## Co(CH3NC(CH3)NCH2)(Me-amd)* → Co(Me-amd)* + CH3NC(CH3)NCH2* on the Co/Si-terminated CoSi2(110) surface, Me-amd: N,N'-dimethylacetamidinate
rev-vdW-DF2 results
r(Co···N) of the scissile bond in the transition structure: 2.33 Å
magnitude of the TS imaginary frequency with the slab atoms held fixed: 37 cm^-1
net charge on the adsorbate at the saddle point (Bader partitioning): -1.27 e
E_ZPE(TS) − E_ZPE(IS): -0.06 eV